GLLB-SC predicts that B3 silver bromide has a calculated Eg of 2.6 eV. Experimentally, AgBr (phase not stated) has a band gap of 2.7 eV (single crystal, 4.2 K, indirect).
Tersoff (force field) predicts that SiGe₅ (I4̄m2) (pressure: 4.5 GPa) has a volume of 21 Å³/atom.
PBE0 predicts that SiGe (Amm2) (+1.2% equibiaxial strain in (100)) has a calculated Eg of 1.5 eV. In experiments on Si0.5Ge0.5 (alloy, amorphous), the optical gap is 1.43 eV (film, hydrogenated a-Si,Ge:H, about 50 at.% Ge, magnetron sputtered, Tauc plot).
DFT (PBEsol) predicts that Ni₅PtFe₂ (P4/mmm) (+1% uniaxial deformation along [001]) has a unit-cell edge length a of 3.560 Å, a c of 7.142 Å, a crystal density of 11.01 g/cc, a mean nearest-neighbor separation of 2.481 Å, a distance from nickel to the closest atom in its first coordination shell of 2.469 Å and a longest Ni bond length in the first coordination shell of 2.574 Å.
DFT (r2SCAN) gives Cd₃Y (Fm3̄m) (pressure: 2 GPa) a near-Fermi-level density of states (DOS, window half-width ≈ 0.2 eV) of 0.294 states/eV per atom and a mean magnitude of the group velocity on the Fermi surface of 9.141 10⁵ m/s.
PET-OMat-S (machine-learned potential) gives Co3Fe (Pm-3m) a bulk modulus B of 183 GPa.
DFT (PBEsol) gives NiMo (P4/mmm) a lowest optical-branch frequency at the BZ center (negative for an imaginary mode) of 184.3 1/cm.
PET-OMat-S (machine-learned potential) predicts that Al₃Ru₃Ta₂ (Pmmm) has a lowest optical-branch frequency at the BZ center (negative for an imaginary mode) of 29.01 1/cm.